ωB97M(2)//PBE0-D3(BJ) predicts that the gas-phase reaction WI → W + I (remark: a ground state's spin is unsure) has a BDE_298 of 289.4 kJ mol⁻¹.

a collision-limit estimate on PBE0-D3(BJ) predicts that the gas-phase reaction Sc(SH)3 → Sc(SH)2 + SH (remark: not checked against measurements) has a log10 of an upper bound on the high-pressure rate constant in s⁻¹ at 200 °C of -24.0, a log10 of an upper bound on the high-pressure rate constant in s⁻¹ at 300 °C of -16.7 and a log10 of an upper bound on the high-pressure rate constant in s⁻¹ at 400 °C of -11.6.

RPBE//rev-vdW-DF2 gives the reaction Al(N(CH3)2)2* → Al(N(CH3)2)* + N(CH3)2* on Al-terminated Al3Ta(110) an activation barrier relative to the adsorbed reactant of 1.03 eV.

ωB97X-D3(BJ) gives gaseous WClBr⁺ (quartet, cation of: bromochlorotungsten) a zero-point energy correction of 0.054 eV.

r2SCAN+rVV10 predicts that perovskite CaTiO3:La,Al (1 La_Ca + 1 Al_Ti per 8 f.u.) (one quasi-random cell, stress-free, space group P1, pseudocubic axes a ≤ b ≤ c) (remark: this method missed its lab check; the cell is polar, so this may be a frozen ferroelectric's response) has a frequency of the soft mode polarized along a of 53 1/cm, a polar soft-mode frequency ω_SM along b of 53 1/cm, a soft TO mode frequency for E ∥ c of 61 1/cm, a soft-mode fraction of the ionic dielectric constant along a of 0.10, a fraction of the b-axis ionic permittivity due to the soft mode of 0.64 and a proportion of the ionic dielectric response along c arising from the soft phonon of 0.37.

PBEsol gives a MIM capacitor stack with an amorphous Ta2O5 dielectric, TiN(001) electrodes and 5.2 added O atoms per nm² (interface 1) (remark: one small model of the interface; the same calculation in HSE06 failed its lab check) a Φ_Bn = E_C(oxide) − E_F(metal) of 0.96 eV.

ωB97X-D3(BJ) gives gaseous RuH(CO)4 (name: tetracarbonylhydridoruthenium) a minimum Hirshfeld spin population on a single CO ligand of 0.06 and a highest Hirshfeld spin density on any one CO ligand of 0.14.

r2SCAN+rVV10 gives the Cu_5 cluster on α-cristobalite SiO2(101) (4.9 NH2/nm²) (lowest form found, unreacted with the surface) (remark: this method missed its lab check; may include a change of the surface itself; the surface is metastable, as it has a lower form) an average adatom–adatom binding energy per atom of the cluster, isolated-adatom reference (positive = attractive) of 1.34 eV, an adatom detachment energy (one atom, final state an isolated adatom) of 1.60 eV, an energy per atom above the bulk-metal reference of 1.73 eV, a per-atom atomisation energy of the adsorbed cluster into gas-phase atoms, leaving the clean slab of 2.40 eV and an E_frag (3 + 2 atoms, fragments adsorbed) of 1.46 eV.